DFT results

| compound | space group | system | functional | remark | ΔE vs. the undeformed cell [meV per atom] | average of the two in-plane principal stresses (tension taken as positive) [GPa] |
|---|---|---|---|---|---|---|
| TiSnS3Se | P3m1 | ε_biax = +2.4% in the (0001) plane, all other strains zero | PBE+D3(BJ) | - | 10.68 | 3.255 |
| HfTiO4 | I-4m2 | (100) biaxial strain, ε = -3% | PBE | - | 24.95 | -10.79 |
| MgVPCl | P4/mmm | (001) biaxial strain, ε = -1.5% | SevenNet-l3i5 (machine-learned potential) | doubtful: it relaxed to a cell whose proportions differ from the given one's by over 8% | 3.171 | -1.791 |
| VNbO4 | Cmmm | (010) biaxial strain, ε = -1% | SevenNet-l3i5 (machine-learned potential) | - | 4.041 | -5.665 |
| TiW | Cmmm | (001) biaxial strain, ε = -3% | MACE-MPA-0 (machine-learned potential) | - | 33.49 | -11.91 |
| WMoN2 | P3m1 | -3% biaxial strain in the (10-10) plane | PBE | - | 24.77 | -8.469 |
| Hf2Ti2CN3 | R3m | (0001) biaxial strain, ε = +1% | PET-OMat-S (machine-learned potential) | - | 3.306 | 4.832 |
| In3Cu5O4 | C2 | (001) biaxial strain, ε = +1% | r2SCAN | - | 0.242 | 0.310 |